Calculations on one impact of a neutral 25 eV Ar atom on (101) face of α-cristobalite SiO2 with 4.9 OCH3 per square nanometre (incident along the normal, on a line that passes 2.00 Å from H 1.9 Å above the top and 1.51 Å from H 0.6 Å above the top, slab at 0 K) with r2SCAN+rVV10 on r2SCAN geometries (remark: not checked against measurements; one trajectory, not a mean) yield a lasting energy change (of the relaxed slab holding the Ar and whatever left it, at rest, over the untouched slab and the free projectile) of 2.03 eV.
Calculations on the reaction CH3OH* → CH3* + OH* on Ru(10-15) precovered with 1.2 dmpd per nm² (1.69 nm² cell, dmpd: 2,4-dimethylpentadienyl) with optB88-vdW//rev-vdW-DF2 (remark: the same calculation in rev-vdW-DF2 missed its lab check on clean surfaces' barriers) yield an activation barrier from the adsorbed reactant of 1.37 eV, a reverse activation barrier from the separately adsorbed products of 2.62 eV and an energy of the transition state relative to the gas-phase reactant of 0.38 eV.
With rev-vdW-DF2, we obtain for HCHO adsorbed on Mo(110) with an Br precoverage of 6.2 nm⁻² (periodic surface cell of 1.12 square nanometres) a shortest bond from adsorbate C to surface Mo of 2.34 Å, a shortest bond from adsorbate H to surface Mo of 2.09 Å, a shortest bond from adsorbate O to surface Mo of 2.11 Å, a longest C-H bond length within the adsorbate of 1.14 Å and a C-O bond length within the adsorbate of 1.42 Å.
Calculations on a defect pair of a missing oxygen atom and an interstitial hydrogen atom in baddeleyite-type HfO2 (O site in a shell of 3 Hf, mean radius 2.08 Å, charge states +1 and 0 with net moments of 0 μB and 1 μB respectively) with HSE (remark: one charge is never the lowest (negative U); such values missed their lab check) yield a relaxation energy (charge +1, from the geometry of charge 0) of 0.96 eV, a Huang Rhys factor (charge +1, from the geometry of charge 0) of 25, an effective phonon energy (charge +1, along the +1/0 configuration coordinate) of 32 meV and an effective phonon energy (charge 0, along the +1/0 configuration coordinate) of 29 meV.
With r2SCAN+rVV10//rev-vdW-DF2, we obtain for NH2(ads) on Ir(100) (remark: the same calculation in rev-vdW-DF2 missed its lab check) a formation energy (against NH3(g) and H2(g)) of -1.22 eV.
Calculations on an ordered monolayer of the amine C6H7N (R-NH2 → RNH2*, R = phenyl) on bare Ga2O3(010) in its β phase (grafting density 4.37 molecules/nm², 3 per simulation cell) with optB88-vdW on rev-vdW-DF2 geometries (remark: this kind of calculation missed its lab check; such changes were mostly too negative) yield a change in work function on coating (the step in the vacuum level, with no band bending) of -2.18 eV.
With rev-vdW-DF2, we obtain for the band of the Si-H stretch of SiH bonded to three Si (one mode per cell) at the reacting site after the step SiH2Cl2(g) → SiHCl2* + H* (at an adatom and the nearest rest atom (bare Si and bare Si)) on clean Si(111)-2×2 with adatoms (1.5 nm² cell) (remark: the product may have lower forms) a mean length of the stretching bonds of 1.506 Å.
With HISS + one-dimensional multiphonon theory with HSE06 coupling, we obtain for a defect pair of nitrogen-site phosphorus and an interstitial fluorine atom in wurtzite GaN (P63mc, No. 186) (spin magnetic moments of 1 and 0 μB in charge states +2 and +1, respectively, metastable in charge state +1) (remark: it has rearranged away from the named sites; one charge is never the lowest (negative U); other routes probably dominate; depends on where the coupling is taken; such values missed their lab check badly, and real capture can be far faster) a direct multiphonon capture cross-section at 300 K (electron capture at charge +2) of 3.2e-22 cm².
With DD-r2SCAN + one-dimensional multiphonon theory with HSE06 coupling, we obtain for a defect pair of silicon-site carbon and silicon-site germanium in beta-N4Si3 (μ_tot(q = -1) = 1 μB, μ_tot(q = -2) = 0 μB) (remark: from an extrapolated curve; other routes probably dominate; such values missed their lab check badly, and real capture can be far faster) a direct multiphonon capture cross-section at 300 K (hole capture at charge -2) of 1.6e-21 cm².